Computed values

At the DFT (r2SCAN) level, V_O with added F near the a-ZrO<sub>2</sub>/a-Al<sub>2</sub>O<sub>3</sub> interface (a-ZrO<sub>2</sub> side of interface 1, d = 0.6 Å) (remark: one site in one model; not checked against measurements) shows a detachment energy of fluorine as a free atom, with the charge state staying at +1 of 6.48 eV and a binding energy of F relative to a free F atom (positive if bound), Fermi level at the CBM of amorphous ZrO<sub>2</sub> of 5.77 eV.